Simulation summary

r2SCAN predicts that Rh5Ir6Zn (space group Immm) has a bare conduction-electron plasma energy Ep of 4.36 eV, a lowest bare plasma energy over all polarisations of 3.65 eV, a plasmonic FOM (−Re ε/Im ε) at 633 nm of 0.85, a solar-weighted absorptance of an optically thick sample of 20 %, a visible light transmission (VLT) through a 10 nm film of 10 % and an energy width ΔE of the hyperbolic window of 0.00 eV.
r2SCAN predicts that tetragonal SrAl2Sn2 (space group I4/mmm, #139) has a bare conduction-electron plasma energy Ep of 6.47 eV, a lowest bare plasma energy over all polarisations of 2.34 eV, a lowest plasmon excitation energy of 12.45 eV, a solar-weighted absorptance of an optically thick sample of 36 %, a visible light transmission (VLT) through a 10 nm film of 16 % and an energy width ΔE of the hyperbolic window of 0.85 eV.
r2SCAN gives cubic Dy4RhCd (space group F-43m, #216) a bare conduction-electron plasma energy Ep of 1.61 eV, a lowest plasmon excitation energy of 12.27 eV, a solar-weighted absorptance of an optically thick sample of 42 %, a visible light transmission (VLT) through a 10 nm film of 21 % and a mean imaginary dielectric constant ε₂ due to interband transitions at wavelengths of 800 to 2500 nm of 40.
r2SCAN gives orthorhombic La2Pt4Al3 (space group Cmce, #64) a bare conduction-electron plasma energy Ep of 2.72 eV, a lowest bare plasma energy over all polarisations of 2.43 eV, a lowest plasmon excitation energy of 14.61 eV, a plasmonic FOM (−Re ε/Im ε) at 633 nm of 0.12, a solar-weighted absorptance of an optically thick sample of 42 % and a visible light transmission (VLT) through a 10 nm film of 30 %.
r2SCAN gives tetragonal CaPd2In2 (space group P4/nmm, #129) a bare conduction-electron plasma energy Ep of 5.23 eV, a lowest bare plasma energy over all polarisations of 4.02 eV, a lowest plasmon excitation energy of 10.07 eV, a plasmonic FOM (−Re ε/Im ε) at 633 nm of 1.2, a solar-weighted absorptance of an optically thick sample of 27 % and a visible light transmission (VLT) through a 10 nm film of 43 %.
r2SCAN gives orthorhombic W2RuIr5 (space group Amm2, #38) a bare conduction-electron plasma energy Ep of 4.87 eV, a lowest bare plasma energy over all polarisations of 4.65 eV, a solar-weighted absorptance of an optically thick sample of 40 %, a visible light transmission (VLT) through a 10 nm film of 11 %, an energy width ΔE of the hyperbolic window of 0.00 eV and a mean imaginary dielectric constant ε₂ due to interband transitions at wavelengths of 800 to 2500 nm of 35.
r2SCAN predicts that hexagonal Zr2As (space group P-62m, #189) has a bare conduction-electron plasma energy Ep of 2.32 eV, a lowest bare plasma energy over all polarisations of 2.07 eV, a lowest plasmon excitation energy of 18.30 eV, a plasmonic FOM (−Re ε/Im ε) at 633 nm of 0.30, a solar-weighted absorptance of an optically thick sample of 42 % and a visible light transmission (VLT) through a 10 nm film of 24 %.
r2SCAN predicts that tetragonal LaCu3Zn (space group I4mm, #107) has a bare conduction-electron plasma energy Ep of 4.26 eV, a lowest bare plasma energy over all polarisations of 3.94 eV, a lowest plasmon excitation energy of 11.90 eV, a plasmonic FOM (−Re ε/Im ε) at 633 nm of 0.94, a solar-weighted absorptance of an optically thick sample of 32 % and a visible light transmission (VLT) through a 10 nm film of 35 %.
r²SCAN+rVV10 predicts that tetragonal Ba2CuAuN (space group P4/mmm, #123) has a bare conduction-electron plasma energy Ep of 3.89 eV, a lowest bare plasma energy over all polarisations of 3.52 eV, a lowest plasmon excitation energy of 2.68 eV, a width of the transparent window on the high-energy side of the plasmon of 0.00 eV, a plasmonic FOM (−Re ε/Im ε) at 633 nm of 0.24 and a solar-weighted absorptance of an optically thick sample of 56 %.
r2SCAN predicts that La2Ni4SbP3 (space group P-4m2) has a bare conduction-electron plasma energy Ep of 3.39 eV, a lowest bare plasma energy over all polarisations of 2.71 eV, a lowest plasmon excitation energy of 16.09 eV, a solar-weighted absorptance of an optically thick sample of 48 %, a visible light transmission (VLT) through a 10 nm film of 29 % and an energy width ΔE of the hyperbolic window of 0.00 eV.
r2SCAN gives Zr3Cu6Ga5 (space group Immm) a bare conduction-electron plasma energy Ep of 3.28 eV, a lowest bare plasma energy over all polarisations of 2.49 eV, a lowest plasmon excitation energy of 15.07 eV, a plasmonic FOM (−Re ε/Im ε) at 633 nm of 0.01, a solar-weighted absorptance of an optically thick sample of 43 % and a visible light transmission (VLT) through a 10 nm film of 27 %.
r2SCAN predicts that tetragonal Y2MgPt4Ga3 (space group P-4m2, #115) has a bare conduction-electron plasma energy Ep of 4.42 eV, a lowest bare plasma energy over all polarisations of 3.91 eV, a lowest plasmon excitation energy of 14.54 eV, a plasmonic FOM (−Re ε/Im ε) at 633 nm of 0.57, a solar-weighted absorptance of an optically thick sample of 38 % and a visible light transmission (VLT) through a 10 nm film of 40 %.
r2SCAN gives orthorhombic CaLa5Ag6 (space group Cmmm, #65) a bare conduction-electron plasma energy Ep of 3.71 eV, a lowest bare plasma energy over all polarisations of 3.32 eV, a lowest plasmon excitation energy of 10.50 eV, a plasmonic FOM (−Re ε/Im ε) at 633 nm of 0.20, a solar-weighted absorptance of an optically thick sample of 40 % and a visible light transmission (VLT) through a 10 nm film of 37 %.
r2SCAN predicts that Ta14WSn (space group Cmmm) has a bare conduction-electron plasma energy Ep of 4.54 eV, a lowest bare plasma energy over all polarisations of 3.74 eV, a lowest plasmon excitation energy of 21.39 eV, a plasmonic FOM (−Re ε/Im ε) at 633 nm of 0.18, a solar-weighted absorptance of an optically thick sample of 37 % and a visible light transmission (VLT) through a 10 nm film of 27 %.
r2SCAN gives hexagonal Ti6BTe2 (space group P-62m, #189) a bare conduction-electron plasma energy Ep of 1.90 eV, a lowest plasmon excitation energy of 18.88 eV, a plasmonic FOM (−Re ε/Im ε) at 633 nm of 0.06, a solar-weighted absorptance of an optically thick sample of 44 %, a visible light transmission (VLT) through a 10 nm film of 25 % and an energy width ΔE of the hyperbolic window of 0.00 eV.
r2SCAN gives tetragonal Nb2CuGa (space group P4/mmm, #123) a bare conduction-electron plasma energy Ep of 5.48 eV, a lowest bare plasma energy over all polarisations of 3.82 eV, a lowest plasmon excitation energy of 17.93 eV, a solar-weighted absorptance of an optically thick sample of 40 %, a visible light transmission (VLT) through a 10 nm film of 23 % and an energy width ΔE of the hyperbolic window of 0.00 eV.
r2SCAN gives orthorhombic Ca3Ni2P3 (space group Cmcm, #63) a bare conduction-electron plasma energy Ep of 3.62 eV, a lowest bare plasma energy over all polarisations of 2.20 eV, a lowest plasmon excitation energy of 15.87 eV, a solar-weighted absorptance of an optically thick sample of 58 %, a visible light transmission (VLT) through a 10 nm film of 54 % and an energy width ΔE of the hyperbolic window of 0.00 eV.
r2SCAN gives orthorhombic Mn3Fe (space group Immm, #71) a bare conduction-electron plasma energy Ep of 2.99 eV, a lowest bare plasma energy over all polarisations of 2.54 eV, a lowest plasmon excitation energy of 13.67 eV, a plasmonic FOM (−Re ε/Im ε) at 633 nm of 0.03, a solar-weighted absorptance of an optically thick sample of 39 % and a visible light transmission (VLT) through a 10 nm film of 15 %.
r2SCAN predicts that NiRu3As6P2 (space group P2/m) has a bare conduction-electron plasma energy Ep of 2.51 eV, a lowest bare plasma energy over all polarisations of 1.63 eV, a lowest plasmon excitation energy of 22.23 eV, a solar-weighted absorptance of an optically thick sample of 56 %, a visible light transmission (VLT) through a 10 nm film of 24 % and an energy width ΔE of the hyperbolic window of 0.00 eV.
r2SCAN predicts that orthorhombic YSc2Ag4Si4 (space group Immm, #71) has a bare conduction-electron plasma energy Ep of 2.89 eV, a lowest bare plasma energy over all polarisations of 2.02 eV, a lowest plasmon excitation energy of 14.37 eV, a solar-weighted absorptance of an optically thick sample of 50 %, a visible light transmission (VLT) through a 10 nm film of 21 % and an energy width ΔE of the hyperbolic window of 0.00 eV.
r2SCAN predicts that cubic Pd7Cu (space group Fm-3m, #225) has a bare conduction-electron plasma energy Ep of 6.53 eV, a lowest plasmon excitation energy of 7.82 eV, a plasmonic FOM (−Re ε/Im ε) at 633 nm of 0.87, a solar-weighted absorptance of an optically thick sample of 25 %, a visible light transmission (VLT) through a 10 nm film of 24 % and a mean imaginary dielectric constant ε₂ due to interband transitions at wavelengths of 800 to 2500 nm of 40.
r2SCAN predicts that Ta2Al3 (space group C2/m) has a bare conduction-electron plasma energy Ep of 4.09 eV, a lowest bare plasma energy over all polarisations of 3.11 eV, a lowest plasmon excitation energy of 19.14 eV, a solar-weighted absorptance of an optically thick sample of 46 %, a visible light transmission (VLT) through a 10 nm film of 22 % and an energy width ΔE of the hyperbolic window of 0.00 eV.
r2SCAN predicts that orthorhombic La2Pd5Zn3 (space group Ibam, #72) has a bare conduction-electron plasma energy Ep of 3.06 eV, a lowest bare plasma energy over all polarisations of 2.56 eV, a lowest plasmon excitation energy of 10.45 eV, a plasmonic FOM (−Re ε/Im ε) at 633 nm of 0.07, a solar-weighted absorptance of an optically thick sample of 42 % and a visible light transmission (VLT) through a 10 nm film of 29 %.
r2SCAN predicts that orthorhombic Ti5MoIr6 (space group Immm, #71) has a bare conduction-electron plasma energy Ep of 3.63 eV, a lowest bare plasma energy over all polarisations of 3.15 eV, a lowest plasmon excitation energy of 13.38 eV, a solar-weighted absorptance of an optically thick sample of 43 %, a visible light transmission (VLT) through a 10 nm film of 11 % and an energy width ΔE of the hyperbolic window of 0.00 eV.
r²SCAN+U gives Ba3Fe2O7 (space group I4/mmm) a bare conduction-electron plasma energy Ep of 2.09 eV, a lowest bare plasma energy over all polarisations of 0.67 eV, a lowest plasmon excitation energy of 3.66 eV, a width of the transparent window on the high-energy side of the plasmon of 0.00 eV, a solar-weighted absorptance of an optically thick sample of 71 % and a visible light transmission (VLT) through a 10 nm film of 69 %.
r2SCAN gives orthorhombic Ca3In2Ga3 (space group Cmcm, #63) a bare conduction-electron plasma energy Ep of 2.80 eV, a lowest bare plasma energy over all polarisations of 2.27 eV, a lowest plasmon excitation energy of 12.23 eV, a solar-weighted absorptance of an optically thick sample of 42 %, a visible light transmission (VLT) through a 10 nm film of 18 % and an energy width ΔE of the hyperbolic window of 0.00 eV.
r2SCAN predicts that orthorhombic HfNiSi3 (space group Cmmm, #65) has a bare conduction-electron plasma energy Ep of 3.48 eV, a lowest bare plasma energy over all polarisations of 2.28 eV, a lowest plasmon excitation energy of 19.20 eV, a solar-weighted absorptance of an optically thick sample of 43 %, a visible light transmission (VLT) through a 10 nm film of 21 % and an energy width ΔE of the hyperbolic window of 0.00 eV.
r2SCAN gives orthorhombic Ce2Ni2Sn (space group Immm, #71) a bare conduction-electron plasma energy Ep of 2.52 eV, a lowest bare plasma energy over all polarisations of 2.41 eV, a lowest plasmon excitation energy of 13.15 eV, a solar-weighted absorptance of an optically thick sample of 44 %, a visible light transmission (VLT) through a 10 nm film of 23 % and an energy width ΔE of the hyperbolic window of 0.00 eV.
r2SCAN predicts that hexagonal NbPdS2 (space group P63/mmc, #194) has a bare conduction-electron plasma energy Ep of 2.97 eV, a lowest bare plasma energy over all polarisations of 2.19 eV, a lowest plasmon excitation energy of 20.34 eV, a solar-weighted absorptance of an optically thick sample of 60 %, a visible light transmission (VLT) through a 10 nm film of 48 % and an energy width ΔE of the hyperbolic window of 0.00 eV.
r2SCAN gives hexagonal Fe2B3 (space group P63/mmc, #194) a bare conduction-electron plasma energy Ep of 3.23 eV, a lowest plasmon excitation energy of 11.47 eV, a solar-weighted absorptance of an optically thick sample of 52 %, a visible light transmission (VLT) through a 10 nm film of 24 % and a mean imaginary dielectric constant ε₂ due to interband transitions at wavelengths of 800 to 2500 nm of 21.
r2SCAN predicts that rhombohedral Mg3Cu2 (space group R-3, #148) has a bare conduction-electron plasma energy Ep of 5.86 eV, a lowest bare plasma energy over all polarisations of 5.47 eV, a lowest plasmon excitation energy of 11.12 eV, a plasmonic FOM (−Re ε/Im ε) at 633 nm of 2.8, a solar-weighted absorptance of an optically thick sample of 13 % and a visible light transmission (VLT) through a 10 nm film of 29 %.
r2SCAN gives Heusler LuAu2In a bare conduction-electron plasma energy Ep of 6.81 eV, a lowest plasmon excitation energy of 12.21 eV, a plasmonic FOM (−Re ε/Im ε) at 633 nm of 1.9, a solar-weighted absorptance of an optically thick sample of 25 %, a visible light transmission (VLT) through a 10 nm film of 36 % and a mean imaginary dielectric constant ε₂ due to interband transitions at wavelengths of 800 to 2500 nm of 38.